{"compound": "FeCoP", "space_group": "Pnma", "method": "GGA-PBE", "cell volume per atom [A^3/atom]": 10.9}
{"compound": "barium aluminum tantalate", "space_group": "No. 123", "system": "-1% biaxial strain parallel to (100)", "method": "GGA-PBEsol", "remark": "doubtful", "electron band mass [m_e]": 0.41}
{"compound": "tetragonal SrC2", "space_group": "I4/mmm", "system": "-1.5% uniaxial strain along [110]", "method": "PBEsol+D4", "strain energy [meV atom⁻¹]": 1.390, "σ (uniaxial, tension positive) [GPa]": -1.688}
{"compound": "Ba2PbHf3O9", "space_group": "No. 123", "system": "-1.5% biaxial strain parallel to (110)", "method": "PET-OMat-S (machine-learned potential)", "cell volume per atom [A^3/atom]": 14.4}